According to SG4, RuTi$_{2}$Si$_{2}$ (space group #127) has an electronic density of states near the Fermi level (within about 0.4 eV) of 0.688 states/eV per atom. According to DFT-r2SCAN, a (110) thin film of Zn$_{2}$CuRu (roughly 8 angstroms thick) has an electronic density of states near the Fermi level (within about 0.2 eV) of 0.479 states/eV per atom. According to DFT-r2SCAN, the (10$\bar{1}$0) facet of CoScCs$_{2}$Br$_{6}$ (space group #164) (6.6 Å thick layer) has a surface energy per unit area of 0.12 J/m². According to DFT-r2SCAN, a Cr atom occupying a Cu lattice site (site 1 of 2) in PtCuF$_{6}$ (space group #2) (1 of 6 replaced) (remark: doubtful) has a highest spin moment of any atom of 2.535 Bohr magnetons. According to MACE-MPA-0 (machine-learned potential), a Sc atom occupying a Pu lattice site in Al$_{2}$Pd$_{5}$Pu (space group #12) (1 of 4 replaced) has a substitutional energy of -1.05 eV. At the DFT-r2SCAN level, MoW$_{2}$Se$_{2}$S$_{2}$Te$_{2}$ (space group #8) shows a calculated energy band gap of 0.96 eV. At the DFT-HSE06 level, Ni substituting for Mg in Mg2GeO4 (space group I41/amd) (1 in 8) (remark: doubtful: it includes the strain energy of another functional's geometry) shows a substitutional energy of 2.62 eV. At the DFT-r2SCAN level, Sn$_{8}$Co (space group #189) shows a lattice parameter along the a axis of 8.062 Å, a lattice parameter c of 4.032 Å, a crystal density of 7.379 g cm⁻³, a mean nearest-neighbour (NN) spacing of 2.852 Å and a minimum interatomic distance of 2.727 Å. At the DFT-r2SCAN level, Bi substituting for Mg in antifluorite Mg2Ge (space group Fm-3m) (1 in 32) (remark: doubtful) shows a substitutional energy of 2.25 eV. At the DFT-PBEsol level, ScHf2Si2 (space group P4/mbm) shows a volume of 17.8 Å3/atom. According to optB88-vdW, CdPbP2 (space group I-42d) has a calculated energy band gap of 0.00 eV. According to DFT-PBEsol, Al$_{3}$Ru$_{2}$ (space group #139) has a volume of 13.5 Å3/atom.